HSE06 on r2SCAN geometries gives an O atom (bonded to 1 In and 2 Ga; 2.94 Å from the defect) at an O vacancy holding one H (charge +1; as H on metal; the missing O was bonded to 1 Ga and 3 Zn; nearest metals Ga at 1.8 Å, Zn at 2.1 Å, Zn at 2.3 Å, Zn at 2.8 Å and Zn at 2.9 Å) in amorphous InGaZnO4 (cooled at 270 K/ps) (remark: such values missed their lab check; a learned potential made the glass) a C_Q (e²qQ/h) of ¹⁷O of 5.24 MHz.